{"formula": "TiN (100), bare", "case": "reaction Ru(dmbd)(CO)3 → Ru(dmbd)(CO)2* + CO* (Ru(dmbd)(CO)3 = tricarbonyl(2,3-dimethylbutadiene)ruthenium) at a full inhibitor layer of butanal (bound by butanal → C4H7O* + ½ H2; 5.6 per nm²), 1.78 nm² slab cell, gas phase at 10 Pa", "xc": "transition-state theory on rev-vdW-DF2//r2SCAN+rVV10", "remark": "not checked against measurements; a higher saddle may lie on the way; from a constrained structure, not a true saddle; the inhibitors move aside, over an unknown barrier; the true top may be higher; with estimated vibrations", "log10 of the forward rate constant from the adsorbed state (s⁻¹) at 250 °C": -19.5}
{"formula": "the reaction Ru(C6H6)(chd)* → Ru(cyclo[CCHCHCHCHCH])(chd)* + H* on Ru(0001) precovered with 2.5 CN per nm²", "case": "1.59 nm² cell, chd: 1,3-cyclohexadiene", "xc": "r2SCAN+rVV10//rev-vdW-DF2", "remark": "the same calculation in rev-vdW-DF2 missed its lab check on clean surfaces' barriers; any barrier to entering the layer is left out", "transition-state energy referenced to the vapor-phase reactant [eV]": -1.65}
{"formula": "solution-phase reaction H2O2 + In(OH)2(AsH2)(H2O) → H2O + In(OH)2(OAsH2)(H2O) (solvent: water)", "case": "1 M undissociated species in pure water, implicit solvent only", "xc": "r2SCAN-D4/SMD//B3LYP-D4", "remark": "checked against only a few measurements", "Gibbs free energy of reaction at 25 °C [kJ/mol]": -252.5}
{"formula": "bare Mo(110)", "case": "reaction Hf(OtBu)4 → C16H35HfO4* + H* (by C-H scission; Hf(OtBu)4 = tetrakis(tert-butoxo)hafnium), 1.54 nm² cell", "xc": "optB88-vdW//r2SCAN+rVV10", "remark": "not checked against measurements", "reaction energy to the adsorbed products, relative to the separated reactants [eV]": -3.03}
{"formula": "the reaction CH2OH* → CH2* + OH* on Si-terminated Mo3Si(110)", "xc": "rev-vdW-DF2", "transition-state C–O bond length for the bond being broken [Å]": 1.92, "imaginary frequency of the transition state (magnitude, rigid slab) [cm^-1]": 333, "net Bader charge on the adsorbate in the activated complex [e]": -0.78, "ΔE_ZPE‡ for the forward reaction [eV]": -0.09}
{"formula": "gas-phase reaction MoCl4(NH2) → MoCl4 + NH2", "xc": "ωB97M(2)//PBE0-D3(BJ)", "remark": "not checked against measurements", "BDE at 298 K [kJ/mol]": 226.0}
{"formula": "amorphous InGaZnO4 of low density (5.53 g/cm³)", "case": "In atom (bonded to 5 O at 2.07 to 2.39 Å), defect-free, quenched sample 5", "xc": "r2SCAN with semicore states", "remark": "such values missed their lab check, which had only other elements; a learned potential made the glass; the sign means little, as η is near 1", "QCC C_Q for In-115 [MHz]": 204}
{"formula": "tetragonal GeO2", "case": "Ti substitutional on Ge, net spin moment: 0 μB for charge 0, 1 μB for charge -1", "xc": "DD-r2SCAN", "remark": "such values missed their lab check", "spectral width of the emission at T = 0 K (h⁺ capture, initial q = -1) [eV]": 0.63}